Computed values

HSE06 ΔSCF on r2SCAN+rVV10 geometries gives an O atom (in C3H6O2; bonded to H and C) of reacted EtCOOH (inserted into a surface Si-Si bond) on dimerized Si(100) (2×1) with a monolayer of H, one on each dimer atom (surface coverage 0.85 nm⁻²) (remark: not checked against measurements; other products may be lower) a core-level O 1s binding-energy shift (relative to O bonded to H and C in gaseous EtCOOH) of -2.52 eV.

PBEsol ΔSCF on HSE06 geometries gives an O atom (bonded to 2 Si at 1.64 Å with an angle of 134°; 2.7 Å from the defect's centre; 0.2 Å into the amorphous SiO2 from the interface) at a regular Si-Si bond with added H (charge +1; 1.2 Å into the Si from the interface) in a stack of nitrided SiO2 on Si(001) (remark: atoms' shifts narrowly missed their lab check; one small model of the interface) an O 1s core-level shift with respect to the mean binding energy in the interior of a-SiO2 without the defect of -0.12 eV, an initial-state contribution to the O 1s core-level shift relative to the mean line position inside defect-free amorphous SiO2 of 0.90 eV and a ΔBE(O 1s), final-state component, w.r.t. avg. BE inside defect-free a-SiO2 of -1.02 eV.

HSE06 ΔSCF on r2SCAN geometries predicts that an O atom (neighbours Ga at 1.94 Å (which has 5 O), Zn at 1.97 Å (4 O), Zn at 2.09 Å (4 O), In at 2.16 Å (5 O)) in a-InGaZnO4 (low density, 5.24 g/cc) (sample 1, generated by quenching, no defect introduced) (remark: not checked against measurements; a learned potential made the glass) has an EB(O 1s) − ⟨EB(O 1s, defect-free film)⟩ of 0.32 eV.

r2SCAN ΔSCF predicts that substitutional germanium on the lanthanum site in A-La2O3 (charge +1, atom: O with 5 La at 2.39 to 2.85 Å, 3.6 Å from the defect) (remark: such values missed their lab check) has a ΔEB(O 1s) relative to the same site in the perfect lattice of -0.19 eV, an O 1s BE shift referenced to the mean over O sites in the pristine host of -0.45 eV, an initial-state component of the oxygen 1s XPS chemical shift, referenced to the same crystallographic site in the defect-free host of -0.27 eV and a ΔEB(O 1s) due to final-state effects (vs. the same site in the pristine host) of 0.08 eV.